First-principles data

Ga2Sc3Fe2O10 in R-3m, rhombohedral was studied in DFT (r2SCAN), where its ρ equals 4.78 g/cm^3, its E_hull (compound itself excluded from the hull) equals 34 meV atom⁻¹ and its cohesive energy (E_coh) equals 5.97 eV per atom.

Cs6Ag3Ta2SbTe12 in Cc was studied in r2SCAN+rVV10, where its ρ equals 5.23 g/cm^3, its E_hull (compound itself excluded from the hull) equals 34 meV atom⁻¹ and its cohesive energy (E_coh) equals 3.36 eV per atom.

Ni2SeS in R3m was studied in DFT (r2SCAN), where its ρ equals 6.32 g/cm^3, its E_hull (compound itself excluded from the hull) equals 32 meV atom⁻¹, its cohesive energy (E_coh) equals 4.07 eV per atom and its Fermi-level density of states equals 0.34 per eV per atom.

Zr20ThLu6C26 in Fm-3m, cubic was studied in DFT (r2SCAN), where its ρ equals 7.74 g/cm^3, its E_hull (compound itself excluded from the hull) equals 60 meV atom⁻¹, its cohesive energy (E_coh) equals 7.30 eV per atom and its Fermi-level density of states equals 0.27 per eV per atom.

Ir8Ta9Si8 in F-43m, cubic (spin-restricted) was studied in DFT (r2SCAN), where its ρ equals 13.23 g/cm^3, its cohesive energy (E_coh) equals 7.29 eV per atom and its Fermi-level density of states equals 0.368 per eV per atom.

ZrS3 in P2_1/m, monoclinic was studied in vdW-DF3-opt2, where its ρ equals 3.78 g/cm^3 and its E_hull (compound itself excluded from the hull) equals -107 meV atom⁻¹. When ZrS3 (P21/m) is measured, the density is 3.66 g/cm³ (monoclinic, 298 K).

MnSrO3 in Pnma, orthorhombic was studied in r2SCAN+rVV10, where its ρ equals 5.15 g/cm^3, its E_hull (compound itself excluded from the hull) equals 40 meV atom⁻¹ and its cohesive energy (E_coh) equals 5.46 eV per atom.

Within DFT (r2SCAN), Ta20N19 in R-3m, rhombohedral is found to have a ρ of 15.09 g/cm^3, an E_hull (compound itself excluded from the hull) of 41 meV atom⁻¹, a cohesive energy (E_coh) of 7.71 eV per atom and a Fermi-level density of states of 0.05 per eV per atom.

SiBAsO6 in P1, triclinic was studied in r2SCAN+rVV10, where its ρ equals 3.60 g/cm^3, its E_hull (compound itself excluded from the hull) equals 44 meV atom⁻¹ and its cohesive energy (E_coh) equals 5.65 eV per atom.

Pt2IrNi3 in C2/m, monoclinic was studied in DFT (r2SCAN), where its ρ equals 15.96 g/cm^3, its E_hull (compound itself excluded from the hull) equals 37 meV atom⁻¹, its cohesive energy (E_coh) equals 5.47 eV per atom and its Fermi-level density of states equals 0.68 per eV per atom.

Within r2SCAN+rVV10, SnFe8Se18 in P2_1/c, monoclinic is found to have a ρ of 7.12 g/cm^3, an E_hull (compound itself excluded from the hull) of 42 meV atom⁻¹ and a cohesive energy (E_coh) of 3.70 eV per atom.

Zr5Hf4N10 in P6_3/mmc, hexagonal was studied in DFT (r2SCAN), where its ρ equals 9.50 g/cm^3, its E_hull (compound itself excluded from the hull) equals 92 meV atom⁻¹, its cohesive energy (E_coh) equals 7.19 eV per atom and its Fermi-level density of states equals 0.17 per eV per atom.

HgLi2SiO4 in Pc, monoclinic was studied in DFT (r2SCAN), where its ρ equals 5.57 g/cm^3, its E_hull (compound itself excluded from the hull) equals 36 meV atom⁻¹ and its cohesive energy (E_coh) equals 4.57 eV per atom.

Ga7Nb3Li2O2 in Pmma, orthorhombic was studied in DFT (r2SCAN), where its ρ equals 6.94 g/cm^3, its E_hull (compound itself excluded from the hull) equals 203 meV atom⁻¹, its cohesive energy (E_coh) equals 4.25 eV per atom and its Fermi-level density of states equals 0.31 per eV per atom.

Sc6TeO12 in R-3, rhombohedral was studied in DFT (r2SCAN), where its ρ equals 4.53 g/cm^3, its E_hull (compound itself excluded from the hull) equals -23 meV atom⁻¹ and its cohesive energy (E_coh) equals 6.52 eV per atom.

Within r2SCAN+rVV10, Bi4LiS7 in C2/m, monoclinic is found to have a ρ of 6.16 g/cm^3, an E_hull (compound itself excluded from the hull) of 60 meV atom⁻¹, a cohesive energy (E_coh) of 3.29 eV per atom and a Fermi-level density of states of 0.46 per eV per atom.